DFT results

Crystal  System  Theory  Remark  5-cell median of the bottleneck energy on the easiest diffusion path through the glass, relative to the most stable site [eV]
Al2SiO5 in non-crystalline form  one triplet O2 molecule  rev-vdW-DF2 on r2SCAN+rVV10 geometries  not checked against measurements; a learned potential made the glass; the search can miss sites where the gas takes an electron or reacts; in some cells counted from a lower form of the glass  2.25